HSE06 gives catamarcaite (Cu6GeWS8) a calculated energy band gap of 2.08 eV.
r²SCANh gives monoclinic La12BiSb3O28 [C2/m, no. 12] a calculated energy band gap of 3.50 eV.
rev-vdW-DF2 gives monoclinic HfTa2Te6 [C2/m, no. 12] a calculated energy band gap of 0.00 eV.
G0W0 with spin-orbit coupling predicts that orthorhombic InSbS3 [Pnma, no. 62] has a calculated energy band gap of 2.25 eV.